DFT results

Formula  Symmetry  Case  Functional  Remark  Result  experimental value
Au2S  Pn-3m  neutral Au-on-S antisite, 24-atom cell, Au-rich  PBEsol+D3  doubtful: it includes the strain energy of another functional's geometry  formation energy E$_{f}$ 5.69 eV  -
Ce$_{2}$TeI$_{2}$  R$\bar{3}$m, No. 166  two-dimensional crystal, 1 layer  LDA (VWN)  -  calculated VBM–CBM gap 0.00 eV  -
Ga$_{2}$InN$_{3}$(10$\bar{1}$0) surface  P$\bar{3}$m1, No. 164  10.7 Å film  PBEsol  -  average distance from each atom to its closest neighbor 1.950 angstrom; z$_{max}$ − z$_{min}$ of the slab's atomic positions 10.17 angstrom; smallest interatomic separation 1.868 angstrom  -
Ca$_{2}$GaSn  Amm2, No. 38  neutral gallium vacancy ($\mathrm{V_{Ga}}$), 28-atom cell  PBEsol  -  max. displacement of host atoms 0.108 angstrom  -
InAlNSb  P3m1  -  PBEsol  -  a-axis length 3.876 angstrom; unit-cell edge length c 6.567 angstrom  -
SiSe$_{2}$(110) surface  I$\bar{4}$2d, No. 122  10.0 Å film  PBE+D3  -  EA 4.12 eV  -
HfTaNbC$_{3}$  I4mm, No. 107  titanium-on-niobium substitution ($\mathrm{Ti_{Nb}}$), 1 in 5  PBE  -  substitution energy -0.66 eV  -
HfZrN$_{2}$  C2/m, No. 12  -  SevenNet-l3i5 (machine-learned potential)  -  bulk modulus B$_{0}$ 268 GPa  -
GaSc5N6  P-6m2  neutral Sc vacancy (site 3 of 3), 36-atom cell  optB88-vdW  doubtful: the moment doesn't fit the electron count, so bands are partly filled on this k-mesh  net spin magnetic moment per cell 2.526 Bohr magnetons; highest spin magnetic moment among all atomic sites 0.495 Bohr magnetons  -
InGaPAs(010) surface  Pm, No. 6  18.3 Å film  WC  -  E$_{vac}$ − E$_{VBM}$ 5.01 eV  -
Ga3AlAs4  P3m1  (11-20) surface, 8.1 Å film  PBE  -  E$_{vac}$ − E$_{VBM}$ 5.27 eV  -
Sn4TeS3  Pm-3m  -  PET-OMat-S (machine-learned potential)  -  Debye temperature from elastic constants 226.5 K  -
CoSi$_{2}$  I4/mmm, No. 139  under -0.8% of biaxial strain in the (001) plane  PBEsol  -  a-axis length 3.727 angstrom; unit-cell edge length c 5.367 angstrom  -
MgAl$_{3}$B$_{8}$  P6/mmm, No. 191  carbon-on-boron substitution ($\mathrm{C_{B}}$) (site 2 of 2), 12.5% C  PBE  -  a-axis length 2.988 angstrom; unit-cell edge length c 14.09 angstrom; ⟨d$_{NN}$⟩ (dopant site, 3-fold coordination) 1.747 angstrom; lattice volume change on a per-atom basis 3.210 %  -
SnPtSSe$_{3}$  P3m1, No. 156  phosphorus-on-sulfur substitution ($\mathrm{P_{S}}$), 1 in 4  PBE+D3(BJ)  -  substitution energy 1.14 eV  -
BaSr$_{2}$Hf$_{3}$O$_{9}$  P4/mmm, No. 123  fluorine-on-oxygen substitution ($\mathrm{F_{O}}$) (site 2 of 4), 1 in 18  SevenNet-l3i5+D3(BJ) (machine-learned potential)  -  substitution energy 0.60 eV  -
GaAl$_{4}$P$_{5}$(100) surface  Imm2, No. 44  7.7 Å film  PBEsol  -  γ$_{surf}$ 0.97 J/m2  -
rocksalt YN(001) surface  -  12.1 Å film  BLYP  -  EA 2.31 eV  -
Mg$_{2}$LaTaO$_{6}$(11$\bar{2}$0) surface  R$\bar{3}$, No. 148  11.1 Å film  RPBE  -  E$_{vac}$ − E$_{VBM}$ 5.44 eV  -
Co$_{2}$AlSi$_{2}$(11$\bar{2}$0) surface  P$\bar{3}$m1, No. 164  7.8 Å film  PBEsol  -  average distance from each atom to its closest neighbor 2.276 angstrom; z$_{max}$ − z$_{min}$ of the slab's atomic positions 6.121 angstrom; smallest interatomic separation 2.249 angstrom  -
VNbS$_{4}$  Cmmm, No. 65  -  PET-OMat-S (machine-learned potential)  -  V/N 19.3 Å³/atom  -
TlAlPAs(11$\bar{2}$0) surface  P3m1, No. 156  6.2 Å film  GLLB-SC  -  calculated minimum direct band gap 2.070 eV  -
SnS(010) surface  Pnma, No. 62  8.1 Å film  HSE06  -  calculated VBM–CBM gap 1.69 eV  bulk SnS (Pnma): band gap = 1.1 eV
Nb$_{2}$C  P$\bar{3}$m1, No. 164  sulfur-on-carbon substitution ($\mathrm{S_{C}}$), 25% S  PBE  -  N(E) within ~0.4 eV of E$_{F}$ 0.529 states/eV per atom  -
BC8 Si(110) surface  -  4.7 Å film, hydrogen-capped  PBE  -  nucleus-to-nucleus film thickness excluding hydrogen atoms 4.618 angstrom; minimum interatomic distance excluding H atoms 2.322 angstrom  -
BaSr3O2I4  Cm  -  MACE-MPA-0 (machine-learned potential)  -  S-wave velocity of the polycrystalline material 1.313 km/s; Debye temperature from elastic constants 135.8 K  -
In$_{2}$Al$_{2}$N$_{3}$As  Cm, No. 8  -  PBEsol  -  V/N 15.3 Å³/atom  -
AsSbSe$_{2}$Te  R3m, No. 160  two-dimensional crystal, 3 layers  LDA  doubtful  EA 5.05 eV  -
Sn$_{2}$SeTe(11$\bar{2}$0) surface  R$\bar{3}$m, No. 166  4.3 Å film  PBEsol  -  calculated VBM–CBM gap 1.04 eV  -
La$_{4}$Mn$_{2}$FeCoSn$_{4}$  I$\bar{4}$2m, No. 121  -  MACE-MPA-0 (machine-learned potential)  -  V/N 25.5 Å³/atom  -
HfZrSe$_{2}$Te$_{2}$  Pm, No. 6  -  PBE+D3(BJ)  -  N(E) within ~0.4 eV of E$_{F}$ 0.248 states/eV per atom  -
CaGa$_{2}$C$_{2}$  P2/m, No. 10  -  PET-OMat-S (machine-learned potential)  without LO-TO splitting  maximum zone-center phonon frequency (no LO-TO splitting) 772 cm⁻¹  -